First-principles data

α-Mn3O4 | B3LYP | calculated bandgap energy: 3.19 eV